{"formula": "NiSi", "sg": "Pmmn", "case": "-1.2% biaxial strain in the (100) plane", "xc": "DFT (PBEsol)", "lowest optical phonon at the zone centre (negative if imaginary) [cm⁻¹]": 186.7}
{"formula": "Sn3Ge3N8", "sg": "R-3m, no. 166", "xc": "SevenNet-0 (machine-learned potential)", "lowest optical phonon at the zone centre (negative if imaginary) [cm⁻¹]": 117.4}